Simulation summary

Q: What does r2SCAN meta-GGA give for LiAlSi4O10 in P2/c?
A: The bulk modulus B is 53 GPa.

Task: estimate the r2SCAN meta-GGA result for Sr6ScGa(BO3)6 in R-3, no. 148.
Answer: bulk modulus B 97 GPa

Q: What does r2SCAN meta-GGA give for SrPd4Pt in Cmmm, no. 65?
A: The bulk modulus B is 131 GPa.

Task: estimate the r2SCAN meta-GGA result for Zr3C2As in P63/mmc, no. 194.
Answer: bulk modulus B 187 GPa